DFT-r2SCAN run on amorphous InGaZnO4 (cooled at 3 K/ps), Zn atom (bonded to 4 O; 3.49 Å from the defect) at an O vacancy holding one H (charge +1; as H on metal; the missing O was bonded to 2 Ga and 1 Zn; nearest metals Ga at 1.7 Å, Zn at 1.8 Å, Ga at 2.1 Å, Zn at 3.6 Å and In at 3.6 Å) (remark: not checked against measurements; a learned potential made the glass; includes a lasting rearrangement of the glass; without the cell's charged background, about 0.2 eV higher per unit of positive charge; with the core hole its sign may differ) finished: Zn 1s BE shift (initial state only) vs. mean Zn BE of the defect-free film = 0.02 eV, initial-state ΔBE(Zn 1s) vs. the same atom without the defect = -0.12 eV